Na5ReO6 (space group #12); DFT-r2SCAN; one-dimensional r.m.s. amplitude of vibration of sodium atoms at 0 K 0.064 angstrom; one-dimensional r.m.s. amplitude of vibration of rhenium atoms at 0 K 0.028 angstrom; one-dimensional r.m.s. amplitude of vibration of oxygen atoms at 0 K 0.055 angstrom
LiGaCl4 (space group #14); DFT-r2SCAN; one-dimensional r.m.s. amplitude of vibration of lithium atoms at 0 K 0.116 angstrom; one-dimensional r.m.s. amplitude of vibration of gallium atoms at 0 K 0.052 angstrom; one-dimensional r.m.s. amplitude of vibration of chlorine atoms at 0 K 0.069 angstrom
Zr6FeTe2 (space group P-62m); DFT-r2SCAN; one-dimensional r.m.s. amplitude of vibration of zirconium atoms at 0 K 0.038 angstrom; one-dimensional r.m.s. amplitude of vibration of iron atoms at 0 K 0.046 angstrom; one-dimensional r.m.s. amplitude of vibration of tellurium atoms at 0 K 0.033 angstrom
MnVP2O7 (space group C2); r2SCAN+U; one-dimensional r.m.s. amplitude of vibration of manganese atoms at 0 K 0.047 angstrom; one-dimensional r.m.s. amplitude of vibration of vanadium atoms at 0 K 0.041 angstrom; one-dimensional r.m.s. amplitude of vibration of phosphorus atoms at 0 K 0.039 angstrom; one-dimensional r.m.s. amplitude of vibration of oxygen atoms at 0 K 0.059 angstrom
Ca3(BO3)P (space group #194); DFT-r2SCAN; one-dimensional r.m.s. amplitude of vibration of calcium atoms at 0 K 0.050 angstrom; one-dimensional r.m.s. amplitude of vibration of boron atoms at 0 K 0.052 angstrom; one-dimensional r.m.s. amplitude of vibration of phosphorus atoms at 0 K 0.056 angstrom; one-dimensional r.m.s. amplitude of vibration of oxygen atoms at 0 K 0.059 angstrom
YIr2Si2 (space group P4/nmm); DFT-r2SCAN; one-dimensional r.m.s. amplitude of vibration of yttrium atoms at 0 K 0.039 angstrom; one-dimensional r.m.s. amplitude of vibration of iridium atoms at 0 K 0.029 angstrom; one-dimensional r.m.s. amplitude of vibration of silicon atoms at 0 K 0.046 angstrom
Sr2GeO4 (space group #33); DFT-r2SCAN; one-dimensional r.m.s. amplitude of vibration of strontium atoms at 0 K 0.041 angstrom; one-dimensional r.m.s. amplitude of vibration of germanium atoms at 0 K 0.036 angstrom; one-dimensional r.m.s. amplitude of vibration of oxygen atoms at 0 K 0.062 angstrom
La2NSeF (space group #12); DFT-r2SCAN; one-dimensional r.m.s. amplitude of vibration of lanthanum atoms at 0 K 0.035 angstrom; one-dimensional r.m.s. amplitude of vibration of nitrogen atoms at 0 K 0.058 angstrom; one-dimensional r.m.s. amplitude of vibration of selenium atoms at 0 K 0.047 angstrom; one-dimensional r.m.s. amplitude of vibration of fluorine atoms at 0 K 0.061 angstrom
MnAl2TiO6 (space group #146); r2SCAN+U; one-dimensional r.m.s. amplitude of vibration of manganese atoms at 0 K 0.042 angstrom; one-dimensional r.m.s. amplitude of vibration of aluminum atoms at 0 K 0.043 angstrom; one-dimensional r.m.s. amplitude of vibration of titanium atoms at 0 K 0.037 angstrom; one-dimensional r.m.s. amplitude of vibration of oxygen atoms at 0 K 0.051 angstrom
Y(ClO4)3 (space group #176); DFT-r2SCAN; one-dimensional r.m.s. amplitude of vibration of yttrium atoms at 0 K 0.041 angstrom; one-dimensional r.m.s. amplitude of vibration of chlorine atoms at 0 K 0.046 angstrom; one-dimensional r.m.s. amplitude of vibration of oxygen atoms at 0 K 0.071 angstrom
Zr3O (space group #155); DFT-r2SCAN; one-dimensional r.m.s. amplitude of vibration of zirconium atoms at 0 K 0.035 angstrom; one-dimensional r.m.s. amplitude of vibration of oxygen atoms at 0 K 0.053 angstrom
RbFe2F6 (space group #62); r2SCAN+U; one-dimensional r.m.s. amplitude of vibration of rubidium atoms at 0 K 0.059 angstrom; one-dimensional r.m.s. amplitude of vibration of iron atoms at 0 K 0.044 angstrom; one-dimensional r.m.s. amplitude of vibration of fluorine atoms at 0 K 0.068 angstrom
MgMoN2 (space group P63/mmc); DFT-r2SCAN; one-dimensional r.m.s. amplitude of vibration of magnesium atoms at 0 K 0.046 angstrom; one-dimensional r.m.s. amplitude of vibration of molybdenum atoms at 0 K 0.026 angstrom; one-dimensional r.m.s. amplitude of vibration of nitrogen atoms at 0 K 0.047 angstrom
NaMgSb (space group P4/nmm); r2SCAN+rVV10; one-dimensional r.m.s. amplitude of vibration of sodium atoms at 0 K 0.083 angstrom; one-dimensional r.m.s. amplitude of vibration of magnesium atoms at 0 K 0.060 angstrom; one-dimensional r.m.s. amplitude of vibration of antimony atoms at 0 K 0.041 angstrom
Ba2AsP (space group #8); r2SCAN+rVV10; one-dimensional r.m.s. amplitude of vibration of barium atoms at 0 K 0.041 angstrom; one-dimensional r.m.s. amplitude of vibration of arsenic atoms at 0 K 0.047 angstrom; one-dimensional r.m.s. amplitude of vibration of phosphorus atoms at 0 K 0.058 angstrom
CdInSbS (space group #160); r2SCAN+rVV10; one-dimensional r.m.s. amplitude of vibration of cadmium atoms at 0 K 0.048 angstrom; one-dimensional r.m.s. amplitude of vibration of indium atoms at 0 K 0.044 angstrom; one-dimensional r.m.s. amplitude of vibration of antimony atoms at 0 K 0.041 angstrom; one-dimensional r.m.s. amplitude of vibration of sulfur atoms at 0 K 0.055 angstrom
MgSbF5 (space group #14); DFT-r2SCAN; one-dimensional r.m.s. amplitude of vibration of magnesium atoms at 0 K 0.052 angstrom; one-dimensional r.m.s. amplitude of vibration of antimony atoms at 0 K 0.036 angstrom; one-dimensional r.m.s. amplitude of vibration of fluorine atoms at 0 K 0.068 angstrom
Sr2ScSbO6 (space group #14); DFT-r2SCAN; one-dimensional r.m.s. amplitude of vibration of strontium atoms at 0 K 0.041 angstrom; one-dimensional r.m.s. amplitude of vibration of scandium atoms at 0 K 0.038 angstrom; one-dimensional r.m.s. amplitude of vibration of antimony atoms at 0 K 0.027 angstrom; one-dimensional r.m.s. amplitude of vibration of oxygen atoms at 0 K 0.059 angstrom
FeCuSb (space group #129); DFT-r2SCAN; one-dimensional r.m.s. amplitude of vibration of iron atoms at 0 K 0.044 angstrom; one-dimensional r.m.s. amplitude of vibration of copper atoms at 0 K 0.047 angstrom; one-dimensional r.m.s. amplitude of vibration of antimony atoms at 0 K 0.036 angstrom
olivine LiFeAsO4 (space group #62); r2SCAN+U; one-dimensional r.m.s. amplitude of vibration of lithium atoms at 0 K 0.099 angstrom; one-dimensional r.m.s. amplitude of vibration of iron atoms at 0 K 0.043 angstrom; one-dimensional r.m.s. amplitude of vibration of arsenic atoms at 0 K 0.036 angstrom; one-dimensional r.m.s. amplitude of vibration of oxygen atoms at 0 K 0.059 angstrom
orthorhombic SrSnO3 (space group #62); DFT-r2SCAN; one-dimensional r.m.s. amplitude of vibration of strontium atoms at 0 K 0.040 angstrom; one-dimensional r.m.s. amplitude of vibration of tin atoms at 0 K 0.028 angstrom; one-dimensional r.m.s. amplitude of vibration of oxygen atoms at 0 K 0.059 angstrom
La4O4Se2S (space group #38); DFT-r2SCAN; one-dimensional r.m.s. amplitude of vibration of lanthanum atoms at 0 K 0.033 angstrom; one-dimensional r.m.s. amplitude of vibration of oxygen atoms at 0 K 0.058 angstrom; one-dimensional r.m.s. amplitude of vibration of selenium atoms at 0 K 0.046 angstrom; one-dimensional r.m.s. amplitude of vibration of sulfur atoms at 0 K 0.059 angstrom
CaSO4 (space group P6422); DFT-r2SCAN; one-dimensional r.m.s. amplitude of vibration of calcium atoms at 0 K 0.049 angstrom; one-dimensional r.m.s. amplitude of vibration of sulfur atoms at 0 K 0.043 angstrom; one-dimensional r.m.s. amplitude of vibration of oxygen atoms at 0 K 0.064 angstrom
LuPt2Si2 (space group P4/nmm); DFT-r2SCAN; one-dimensional r.m.s. amplitude of vibration of lutetium atoms at 0 K 0.035 angstrom; one-dimensional r.m.s. amplitude of vibration of platinum atoms at 0 K 0.032 angstrom; one-dimensional r.m.s. amplitude of vibration of silicon atoms at 0 K 0.047 angstrom